DFT results

1. Si3CO8 (C2): SevenNet-0+D3(BJ) (machine-learned potential) energy of formation -2.4 eV/atom
2. HfIr2NiSi4 (Pm): DFT (LDA) (remark: doubtful: it includes the strain energy of another functional's geometry) energy of formation -0.5 eV/atom
3. MgLiBi (F-43m): SevenNet-0 (machine-learned potential) energy of formation -0.2 eV/atom
4. CaCo2O4 (Cmcm): DFT-r2SCAN energy of formation -1.8 eV/atom
5. TaNbC2 (P3m1): MACE-MPA-0 (machine-learned potential) energy of formation -0.5 eV/atom
6. CsTl2FeF6 (Fm-3m): PBE+U energy of formation -2.5 eV/atom
7. ScIn2Al3N6 (P3m1): MACE-MPA-0 (machine-learned potential) energy of formation -0.9 eV/atom
8. MgHgS2 (R3m): DFT-PBE (remark: doubtful: it includes the strain energy of another functional's geometry) energy of formation -0.8 eV/atom
9. Zr4Mo2BN (P-3m1): LAK (remark: doubtful: it includes the strain energy of another functional's geometry) energy of formation -0.3 eV/atom
10. HfMo3O8 (Immm): DFT-PBE energy of formation -2.2 eV/atom
11. InSbSe3 (R3m): DFT (LDA) energy of formation -0.4 eV/atom
12. TaZrS3Te (P3m1): PET-OMAD-S (machine-learned potential) (remark: doubtful: it includes the strain energy of another functional's geometry) energy of formation -1.1 eV/atom
13. MnIrB2P2 (P1): DFT-PBEsol energy of formation -0.1 eV/atom
14. Zr9Cr4Ni (P6_3/mmc): DFT-PBE energy of formation 0.0 eV/atom
15. Na2CaH2Cl2 (P4/mmm): SevenNet-l3i5+D3(BJ) (machine-learned potential) energy of formation -1.2 eV/atom
16. Sb4PO4I (C2/m): DFT (LDA) (remark: doubtful: it includes the strain energy of another functional's geometry) energy of formation -1.0 eV/atom
17. Cd2HgZn3Te6 (P3m1), ordered P3m1 structure with 10% unlike-atom pairs: DFT-PBEsol energy of formation -0.3 eV/atom
18. ordered InP0.25As0.25Sb0.5 (Cm): DFT-PBE (remark: doubtful: it includes the strain energy of another functional's geometry) energy of formation -0.2 eV/atom
19. Ni2AgGe (Fm-3m): RPBE energy of formation 0.0 eV/atom
20. Al3N2P (P3m1): PET-OMat-S (machine-learned potential) energy of formation -0.9 eV/atom
21. HfWO5 (I4mm): revTPSS (remark: doubtful: it includes the strain energy of another functional's geometry) energy of formation -2.5 eV/atom
22. ZrMoS4 (P-6m2): rev-vdW-DF2 energy of formation -1.2 eV/atom
23. Ni3Au3InSn (Pmm2): DFT (LDA) energy of formation 0.2 eV/atom
24. Pb4HgSe5 (I4/mmm): DFT (LDA) energy of formation -0.5 eV/atom